Computed values

Calculations on Mo(PF3)6 adsorbed on the (110) facet of Mo3Si with Si as the terminating layer with rev-vdW-DF2 (remark: this method missed its lab check) yield an adsorption energy (negative if bound) of -0.48 eV and a formation energy (against Mo(s), HF(g), PH3(g) and H2(g)) of -11.94 eV.
Calculations on SiMe3(NHSiMe3) adsorbed on Si(111), with one H on each top Si atom (coverage 0.87 per nm², intact) with ωB97M-V//r2SCAN+rVV10 (remark: not checked against measurements) yield an adsorption energy (negative if bound) of -0.51 eV.
Calculations on BH2F adsorbed on Ru(0001) with optB88-vdW//rev-vdW-DF2 (remark: the same calculation in rev-vdW-DF2 missed its lab check; a bond is so stretched that an adsorbate may be little more than its pieces) yield an adsorption energy (negative if bound) of -1.99 eV and a formation energy (against BH3(g), HF(g) and H2(g)) of -3.45 eV.
Calculations on TaCl5 adsorbed on the α-cristobalite SiO2 (101) surface with 2.4 OSiMe3 nm⁻² and 2.4 OH nm⁻² (coverage 0.61 per nm², intact) with RPBE-D3//r2SCAN+rVV10 (remark: not checked against measurements; distant slab atoms move, so it may depend on the cell's size; one of several forms of this termination) yield an adsorption energy (negative if bound) of -0.51 eV.
With r2SCAN+rVV10, we obtain for β-Si3N4(0001) with 6.0 F and 6.0 NH per nm² and adsorbed HCl (coverage 0.67 per nm², intact) (remark: not checked against measurements) an adsorption energy (negative if bound) of -0.26 eV.
Calculations on HfCp(NMe2)3 adsorbed on hydroxylated bixbyite Y2O3(111), with 3.1 bridging OH per nm² (coverage 0.52 per nm², intact) with ωB97M-V//r2SCAN+rVV10 (remark: not checked against measurements; a bond of the surface opens) yield an adsorption energy (negative if bound) of -1.67 eV.
Calculations on AsH2(tBu) adsorbed on hydroxylated α-Al2O3(0001), with 15.3 bridging OH per nm² (coverage 0.73 per nm², intact) with rev-vdW-DF2//r2SCAN+rVV10 (remark: not checked against measurements) yield an adsorption energy (negative if bound) of -0.45 eV.
Calculations on HfCp(NMe2)3 adsorbed on bare β-Mo2N(001) (coverage 0.69 per nm², intact) with vdW-DF2 (remark: the same calculation in r2SCAN+rVV10 missed its lab check; the surface is metastable, as it has a lower form) yield an adsorption energy (negative if bound) of -1.60 eV.
With ωB97M-V//r2SCAN+rVV10, we obtain for SiF4 on hydroxylated monoclinic HfO2(-111) with 2.3 terminal and 2.3 bridging OH per nm² (coverage 0.76 per nm², intact) (remark: not checked against measurements) an adsorption energy (negative if bound) of -2.27 eV.
Calculations on Sn(NMe2)4 adsorbed on bare cubic TaN(100), distorted (coverage 0.65 per nm², intact) with rev-vdW-DF2 (remark: the same calculation in r2SCAN+rVV10 missed its lab check; the thin slab distorts; the surface is metastable, as it has a lower form; at best metastable, as a reacted form is lower in r2SCAN+rVV10) yield an adsorption energy (negative if bound) of -3.03 eV.
Calculations on AlH3(N(CH3)3) adsorbed on Al-terminated θ-CuAl2(001) precovered with 1.1 dmap per nm² (1.83 nm² cell, dmap: 1-dimethylamino-2-propoxide) with optB88-vdW//rev-vdW-DF2 (remark: the same calculation in rev-vdW-DF2 missed its lab check on clean surfaces; the surface itself rearranges) yield an adsorption energy (negative if bound) of -1.64 eV.
With RPBE-D3//r2SCAN+rVV10, we obtain for the NH3/InAs(110) adsorption system with a bare substrate (coverage 0.64 per nm², intact) (remark: the same calculation in r2SCAN+rVV10 missed its lab check) an adsorption energy (negative if bound) of -0.92 eV.